Computed values

[HISS] AgYScAl in F4̄3m, cubic: mean atomic volume = 22.2 Å3/atom
[HSE] LiCo₂GaO₄ in I4̄2m, tetragonal (remark: not the ground state): magnetic moment per atom = 0.75 Bohr magnetons per atom
[HSE] lanthanum yttrium oxide (LaYO₃) in C2/m, monoclinic (remark: doubtful: the cell and its end members may not have kept one structure): energy of mixing ΔE_mix (reference states: La₂O₃ and Y₂O₃, both in space group P3̄m1) = 27.06 meV/atom
[r²SCAN+rVV10] MoRh₂Al in P4/mmm, tetragonal: direction-averaged ω_p = 5.290 eV, intraband plasma frequency ω_p (E ∥ ab) = 5.422 eV, bare c-axis plasma frequency ω_p,c = 5.016 eV, ρ_0λ averaged over transport directions = 13.47 10⁻¹⁶ Ω m², ρλ perpendicular to the c-axis = 12.67 10⁻¹⁶ Ω m², product of resistivity and electron mean free path along the c direction = 15.40 10⁻¹⁶ Ω m²
[SOGGA11] zincblende magnesium selenide, +1.6% biaxial strain in the (001) plane, other dimensions held (remark: doubtful: the cells may be in different spin or electronic states, so their differences needn't come from the stated change): strain-induced change in total energy = -6.711 meV/atom, average in-plane stress (tensile positive) = 0.514 GPa
[HSE] ScPd₂Cu in I4/mmm, tetragonal: formation energy per atom = -0.84 eV atom⁻¹
[vdW-DF] HfZrS₂Te₂ in P3̄m1, trigonal, +1.5% biaxial strain in the (0001) plane (remark: without LO-TO splitting): highest optical phonon frequency at Γ = 280 cm⁻¹
[PET-MAD-S 1.6 (machine-learned potential)] LaPd₄In₂ in I4/mmm, tetragonal: bulk modulus K = 107 GPa
[GGA-PBEsol] TiTaW₂Mo₄ in P4/mmm, tetragonal: lowest zone-centre optic mode frequency (negative when imaginary) = 118.6 cm⁻¹, phonon-limited basal-plane resistivity at 300 K = 4.844 μΩ·cm, e-ph resistivity at 300 K (I ∥ c) = 4.823 μΩ·cm, electron-phonon coupling strength λ = 0.243, mean free path l_e of conduction electrons at 300 K = 16.59 nm
[MACE-MPA-0 (machine-learned potential)] ScZrBi in P4/nmm, tetragonal: formation energy per atom = -0.49 eV atom⁻¹
[TPSS] M-type LuTaO4 in C2/c: calculated E_gap = 4.18 eV
[r²SCAN] CsNaLiTaS4 in I-4, at 1 GPa: ΔV/V = -3.737 %
[HSE] Pt₃Al in P6̄m2, hexagonal, on the lattice of Au3Al (remark: doubtful): average Fermi velocity = 7.802 10⁵ m/s
[r²SCAN] BaPbHf₂O₆ in Cm, monoclinic: frequency of the highest optical mode at Γ in the computed cell = 633.7 cm⁻¹
[SevenNet-0 (machine-learned potential)] CrRh₄ in I4/m, tetragonal, -0.5% uniaxial strain along [100] (remark: without LO-TO splitting): highest optical phonon frequency at Γ = 203 cm⁻¹
[PET-OMat-S (machine-learned potential)] CoCrF₆ in R3̄, rhombohedral, on the lattice of CoWF6: lowest zone-centre optic mode frequency (negative when imaginary) = -44.02 cm⁻¹
[GGA-PBEsol] Ti₃Pt₂PdIn₂Al in Amm2, orthorhombic: lowest zone-centre optic mode frequency (negative when imaginary) = 69.08 cm⁻¹
[GGA-PBEsol] K₂ThSnSe₃S in Pm, monoclinic: static dielectric constant ε_0 = 18.9
[HSE] Hf₃ZrZn₂N₂ in Cm, monoclinic: formation energy per atom = -1.01 eV atom⁻¹
[rigid-ion Morse (force field)] BaMg₂O₃ in Immm, orthorhombic, at 2 GPa: mean atomic volume = 13.1 Å3/atom
[r²SCAN] InAl₂GaAs₂Sb₂ in Pm, monoclinic, +1.5% biaxial strain in the (010) plane: lowest zone-centre optic mode frequency (negative when imaginary) = 46.16 cm⁻¹
[GGA-PBEsol] calcium tungstate (CaWO₄) in I4₁/a, tetragonal, +2% uniaxial strain along [001]: static dielectric constant ε_0 = 11.4 [experiment: unstrained CaWO4 (I41/a): static permittivity 10 (ceramic, microwave frequency, sintered 1150 C)]
[HISS] Hg2SnGeP4 in I-4: calculated E_gap = 1.11 eV
[GGA-PBEsol] Na₃Bi₂SbTe₆ in C2/m, monoclinic (remark: doubtful: it relaxed to a cell whose proportions differ from the given one's by over 8%): reciprocal of the direction-averaged inverse hole effective mass = 0.794 m_0, polycrystalline shear modulus in the Voigt-Reuss-Hill approximation = 17.05 GPa, isotropic Young's modulus in the Voigt–Reuss–Hill (VRH) scheme = 43.03 GPa, frequency of the highest optical mode at Γ in the computed cell = 150.2 cm⁻¹, energy of mixing ΔE_mix (reference states: NaBiTe₂ and NaSbTe₂, both in space group R3̄m) = 0.572 meV/atom, Poisson's ratio ν_H in the Hill approximation = 0.262
[HSE12] Pt₄Cu in I4/mmm, tetragonal: DOS near E_F (about ±0.2 eV) = 0.834 states/eV per atom
[r²SCAN] Ti₃Os in Immm, orthorhombic: mean atomic volume = 15.8 Å3/atom
[TM] WGeSi in F222, orthorhombic: mean atomic volume = 14.1 Å3/atom
[HSE12] MgAl₂Se₄ in I4̄2m, tetragonal: calculated min. direct gap = 3.551 eV
[HSE] PrAuGe in P6₃mc, hexagonal: DOS near E_F (about ±0.2 eV) = 0.147 states/eV per atom, spin polarization ratio near the Fermi energy = 79.12 %, maximum local spin moment = 2.008 μB
[r²SCAN] Hf₂RuN₃ in Immm, orthorhombic, on the lattice of Hf2NbN3: DOS near E_F (about ±0.2 eV) = 0.236 states/eV per atom
[HLE17] Ge₂N₂O in Cmc2₁, orthorhombic, -0.8% biaxial strain in the (001) plane: calculated E_gap = 3.29 eV
[SevenNet-0 (machine-learned potential)] SrYScTe₄ in P2/m, monoclinic: polycrystalline shear modulus in the Voigt-Reuss-Hill approximation = 14.89 GPa, isotropic Young's modulus in the Voigt–Reuss–Hill (VRH) scheme = 38.30 GPa, frequency of the highest optical mode at Γ in the computed cell = 181.7 cm⁻¹, energy of mixing ΔE_mix (reference states: SrY₂Te₄ and SrSc₂Te₄, both in space group P2/m) = 6.605 meV/atom, Poisson's ratio ν_H in the Hill approximation = 0.286, isotropic aggregate V_P = 3.241 km s⁻¹